First-principles data

Task: estimate the SCAN+rVV10 result for Sr2FeNbO6 (strontium iron niobium oxide) (space group #14) (remark: not the ground state).
Answer: calculated maximum gap around the Fermi energy 0.941 eV and calculated energy gap between occupied and unoccupied states 0.941 eV
Measurements on Sr2FeNbO6 (cubic double perovskite, Fm-3m) find a band gap of 2.06 eV.

Task: estimate the r²SCAN result for a neutral Se vacancy (4-fold site) in a sheet of AgBSe2 (32-atom cell).
Answer: calculated maximum gap around the Fermi energy 1.312 eV and calculated energy gap between occupied and unoccupied states 1.312 eV

Q: What does HISS give for Ag2Cr2SiS6 (space group #12) (remark: not the ground state)?
A: The calculated maximum gap around the Fermi energy is 2.317 eV, the calculated energy gap between occupied and unoccupied states is 2.317 eV and the maximum local spin moment is 2.969 Bohr magnetons.

Task: estimate the HSE06 result for a neutral Kr interstitial in Sr2FeO3 (space group Immm) (30-atom cell) (remark: doubtful: the cells may be in different spin or electronic states, so their differences needn't come from the stated change).
Answer: calculated maximum gap around the Fermi energy 1.290 eV, calculated energy gap between occupied and unoccupied states 1.290 eV and net μ_spin per cell 18 Bohr magnetons

Q: What does HSE06 give for a Sc_Al center in paraelectric BaAl2O4 (1 of 12 replaced)?
A: The calculated maximum gap around the Fermi energy is 5.491 eV and the calculated energy gap between occupied and unoccupied states is 5.491 eV.
Experimentally, undoped BaAl2O4 (P63) has a band gap of 5.8 eV (approximate).

Task: estimate the HSE06 result for an As_P center (site 2 of 2) in RbNaMg2P2 (rubidium sodium magnesium phosphide) (space group #99) (25% As substitution).
Answer: calculated maximum gap around the Fermi energy 1.765 eV and calculated energy gap between occupied and unoccupied states 1.765 eV

Q: What does HSE06 give for In5AlSb6 (indium aluminum antimonide) (space group #115)?
A: The calculated maximum gap around the Fermi energy is 0.552 eV and the calculated energy gap between occupied and unoccupied states is 0.552 eV.

Task: estimate the HISS result for an O_i^× center in Pb4SSe2Te (space group #65) (supercell of 32 atoms).
Answer: calculated maximum gap around the Fermi energy 0.893 eV and calculated energy gap between occupied and unoccupied states 0.893 eV

Q: What does WC give for Mg3Pb5S8 (magnesium lead sulfide) (space group #38)?
A: The calculated maximum gap around the Fermi energy is 0.942 eV and the calculated energy gap between occupied and unoccupied states is 0.942 eV.

Q: What does PBEsol0 give for theta-Al2O3?
A: The calculated maximum gap around the Fermi energy is 7.217 eV and the calculated energy gap between occupied and unoccupied states is 7.217 eV.
Experiment gives it a band gap of 7.4 eV (θ).

Task: estimate the HSE06 result for a V_Zn^× center in MgZnTe2 (magnesium zinc telluride) (space group #62) (supercell of 32 atoms) (remark: doubtful: the moment doesn't fit the electron count, so bands are partly filled on this k-mesh).
Answer: calculated maximum gap around the Fermi energy 2.172 eV, calculated energy gap between occupied and unoccupied states 0.000 eV, net μ_spin per cell 1 Bohr magnetons and maximum local spin moment 0.502 Bohr magnetons

Q: What does HSE06 give for AlSb (aluminum antimonide) (space group #136)?
A: The calculated maximum gap around the Fermi energy is 1.326 eV and the calculated energy gap between occupied and unoccupied states is 1.326 eV.
Measurements on AlSb (zincblende, F-43m) find a band gap of 1.6 eV (0 K).

Q: What does GW (G0W0@r²SCAN) give for a V_Pb^× center (site 1 of 2) in Pb3SnS4 (lead tin sulfide) (space group #31) (supercell of 32 atoms)?
A: The calculated maximum gap around the Fermi energy is 0.589 eV and the calculated energy gap between occupied and unoccupied states is 0.589 eV.

Task: estimate the MS-B86bl result for a Te_As center in Ba2MgAs2 (barium magnesium arsenide) (space group #72) (1 of 12 replaced).
Answer: calculated maximum gap around the Fermi energy 0.985 eV and calculated energy gap between occupied and unoccupied states 0.000 eV

Q: What does PBEsol give for Sc2GaAl2N5 (scandium gallium aluminum nitride) (space group #166)?
A: The calculated maximum gap around the Fermi energy is 1.146 eV and the calculated energy gap between occupied and unoccupied states is 1.146 eV.

Q: What does HSE06+D3(BJ) give for an Ag_Cd center in CdSnZn2O4 (cadmium tin zinc oxide) (space group #6) (1 of 4 replaced)?
A: The calculated maximum gap around the Fermi energy is 0.832 eV and the calculated energy gap between occupied and unoccupied states is 0.000 eV.